Simulation summary

When an isolated sheet of NbWSe4 (Cm, #8) (2-layer slab) is calculated with DFT (LDA), the WF is 5.7 eV.
We ran DFT (LDA) on B2 YIr(110) (Pm-3m, #221) (4.8 Å thin film) and found that its WF is 3.3 eV.
We ran DFT-PBEsol on PdNiGe2(100) (Pmn2_1, #31) (7.0 Å thin film) and found that its WF is 4.6 eV.
We ran DFT (r2SCAN) on a Se-for-Cl substitution in a sheet of VOCl (vanadium(III) oxide chloride) (dopant: Se, 25%) (remark: doubtful) and found that its WF is 5.6 eV.
We ran DFT-PBEsol on ordered Mg0.2Zn0.8O(100) (C2/m, #12) (13.0 Å thin film) and found that its WF is 4.9 eV.
We ran DFT-PBE on an Al-for-Sn substitution in a sheet of NbSnS4 (dopant: Al, 25%) and found that its WF is 5.7 eV.
When ordered Zr0.5Ti0.5Si(100) (Pmn2_1, #31) (9.3 Å thin film) is calculated with RPBE, the WF is 3.6 eV.
We ran DFT-PBEsol on Pb4SnS2Te3(11-20) (R-3m, #166) (6.6 Å thin film) and found that its WF is 4.2 eV.
We ran WC on the (100) surface of WGeSi (I4mm) (8.2 Å film) and found that its WF is 4.7 eV.
When the (0001) surface of Nb3Te4 (P63/m) (9.1 Å film) is calculated with DFT-PBE, the WF is 4.4 eV.
We ran DFT-PBEsol on Hf2ZrC3(001) (Immm, #71) (19.6 Å thin film) and found that its WF is 3.6 eV.
When CoNiSi(110) (F-43m, #216) (5.7 Å thin film) is calculated with DFT-PBE, the WF is 4.7 eV.